Calculated properties

| compound | system | method | remark | binding energy of the Ru 3d5/2 photoemission line (zero at the Fermi level, calibrated using one measured line) [eV] | Ru 3d5/2 binding energy shift relative to the substrate peak [eV] | ΔBE_initial(Ru 3d5/2) vs. substrate peak [eV] | Ru 3d5/2 final-state shift vs. the substrate line [eV] |
|---|---|---|---|---|---|---|---|
| bare Ru(0001) | surface Ru atom (bonded to H and 9 Ru; level with the adsorbate-free surface's top heavy atom; one of 4 alike) beside reacted Ru(EtCp)2 (split into C14H16Ru (on Ru) and 2 × H (on Ru)), coverage 0.99 per nm² | r²SCAN ΔSCF on r²SCAN+rVV10 geometries | its lab check passed, but had no case like this; other products may be lower | 279.64 | -0.35 | -0.29 | -0.06 |